DFT results

We ran r2SCAN+rVV10 on VN(100) on a monoclinic ZrO2(110) substrate (remark: this method failed a lab check: work of separation) and found that its work per unit area to separate the interface into two free surfaces is 1.56 J m⁻². We ran r2SCAN with hybrid band edges on amorphous B0.7Al0.3O1.5 on Si (remark: a learned potential made the glass; this method failed its lab check) and found that its ΔEc (B0.7Al0.3O1.5 relative to Si) is 2.557 eV and its ΔEv (Si relative to B0.7Al0.3O1.5) is 5.57 eV. When the α-FeSi2–Si(001) interface, with segregated Sn is calculated with r2SCAN with HSE06 band edges (remark: this method failed its lab check), the barrier height ΦBn is 0.70 eV and the barrier height ΦBp is 0.42 eV. When the MgLa–InP(110) interface is calculated with r2SCAN, the specific interfacial energy is -2.27 J m⁻². We ran HSE06 on F-43m GaP(110) on I-42d CuGaSe2(110) (remark: this method missed its lab check) and found that its ΔEc (GaP relative to CuGaSe2) is 0.61 eV. When ScAlN2(110) [wurtzite (10-10)] on a CaHI(001) substrate is calculated with r2SCAN+rVV10, the work per unit area to separate the interface into two free surfaces is 0.37 J m⁻², the minimum interfacial distance is 3.05 angstrom and the dipole potential step across the interface is 0.20 eV. When Ni3P(110) on an Au(100) substrate is calculated with r2SCAN+rVV10, the work per unit area to separate the interface into two free surfaces is 2.55 J m⁻², the minimum interfacial distance is 2.55 angstrom and the contact potential difference is -0.33 eV. When Sb on AlSb(001) is calculated with r2SCAN, the specific interfacial energy is 0.61 J m⁻². We ran r2SCAN on largely disordered Ti3Sr on amorphous Al2O3 with 4.5 O/nm² between them (remark: a learned potential made the glass; this method failed its lab check) and found that its EWF is 2.991 eV. We ran r2SCAN+rVV10 with HSE06 band edges on Rh(111) deposited on BaAgSb(0001) (remark: this method failed a lab check: a barrier's change between two metals on one substrate) and found that its barrier height ΦBn is 0.85 eV and its barrier height ΦBp is -0.50 eV. When rhombohedral Ga2O3(0001) on an Au(111) substrate is calculated with r2SCAN+rVV10 (remark: this method missed its lab check), the bulk-crystal DC dielectric constant of the film material in the thickness direction is 17.9 and the bulk electronic dielectric constant of the film material normal to the interface is 3.95. When Mo on InGaP2(110) is calculated with r2SCAN with HSE06 band edges (remark: this method failed a lab check: a barrier's change between two contacts on one III–V crystal; this method failed a lab check: a barrier's change between two nitrides or other such compounds on Si or Ge), the barrier height ΦBn is 0.85 eV and the barrier height ΦBp is 0.89 eV.